DFT results

## β-gallium oxide, chlorine substituting for oxygen paired with magnesium substituting for gallium, charge +1, spin 1/2, on the O site with 3 Ga at a mean 1.91 Å and the Ga site with 6 O at a mean 2.00 Å, about C1 symmetry, nucleus: Cl with 2 Ga at 2.24 to 2.40 Å and 1 Mg at 2.40 Å, part of the defect, 3.14 Å from the atom with the most spin
r²SCAN on HSE06 geometries results
quadrupole coupling eQVzz/h of ³⁵Cl: -18.7 MHz
net spin on the atom (in its Voronoi cell): 0.000 electrons

## 4H-SiC [P63mc], Cl on C's site next to Si on C's site, 4H polytype, charge +2, spin 1/2, on the hexagonal site of C and the quasi-cubic site of C, about Cs symmetry, nucleus: Cl with 4 Si at 2.23 to 2.54 Å, part of the defect, 2.54 Å from the atom with the most spin
DFT-HSE06 results
quadrupole coupling eQVzz/h of ³⁵Cl: 9.93 MHz
field-gradient asymmetry η: 0.34
net spin on the atom (in its Voronoi cell): 0.020 electrons
net s spin on the atom (in its PAW sphere): 0.007 electrons
net p spin on the atom (in its PAW sphere): 0.004 electrons
net d spin on the atom (in its PAW sphere): 0.002 electrons

## m-zirconia, chlorine substituting for oxygen paired with fluorine at an interstitial site, charge +1, spin 1/2, on the O site with 3 Zr at a mean 2.09 Å, about C1 symmetry, nucleus: Cl with 1 O at 2.21 Å, 4 Zr at 2.47 to 2.92 Å and 1 F at 2.49 Å, part of the defect, 2.21 Å from the atom with the most spin
DFT-HSE06 results
remark: this charge is never the stable one
quadrupole coupling eQVzz/h of ³⁵Cl: -26.9 MHz
field-gradient asymmetry η: 0.53
net spin on the atom (in its Voronoi cell): 0.242 electrons
net s spin on the atom (in its PAW sphere): 0.013 electrons
net p spin on the atom (in its PAW sphere): 0.197 electrons
net d spin on the atom (in its PAW sphere): 0.005 electrons

## diamond cubic silicon, substitutional selenium impurity paired with chlorine at an interstitial site, charge 0, spin 1/2, about Cs symmetry, nucleus: Cl with 1 Si at 2.06 Å, part of the defect, 3.03 Å from the atom with the most spin
r²SCAN on HSE06 geometries results
remark: probably depends on the cell's size; sensitive to the k-mesh
quadrupole coupling eQVzz/h of ³⁵Cl: -28.3 MHz
net spin on the atom (in its Voronoi cell): 0.017 electrons

## α-Al2O3 [R-3c], Cl on O's site next to Mg on Al's site, charge +1, spin 1/2, about C1 symmetry, nucleus: Cl with 3 Al at 2.13 to 2.26 Å and 1 Mg at 2.32 Å, part of the defect, 2.75 Å from the atom with the most spin
DFT-HSE06 results
remark: this charge is never the stable one
quadrupole coupling eQVzz/h of ³⁵Cl: 14.7 MHz
field-gradient asymmetry η: 0.87
net spin on the atom (in its Voronoi cell): 0.006 electrons
net p spin on the atom (in its PAW sphere): 0.006 electrons